Computed values

Within RPBE + harmonic transition-state theory on rescaled r²SCAN geometries and vibrations, N$_{\mathrm{i}}$ migration in osmium (Os) (P6$_{3}$/mmc, hexagonal) (direction of maximum diffusivity [001], in N$_{2}$ at 1 bar, extrapolated from infinite dilution, compound phases not considered) (remark: the same calculation in r2SCAN missed its lab check on diffusivities; reaching this path from the most stable site may cost more) is found to have a log10 permeability in atoms/(m·s) at 100 °C of -44.3, a log10 permeability in atoms/(m·s) at 400 °C of -16.6 and a log10 permeability in atoms/(m·s) at 800 °C of -3.7.